First-principles data

Within MACE-MPA-0 (machine-learned potential), SiSeS [Pccm, #49] (remark: doubtful: it includes the strain energy of another functional's geometry) is found to have a total energy with respect to the Pbcm configuration with 33% unlike-atom pairs of 2.729 meV/atom.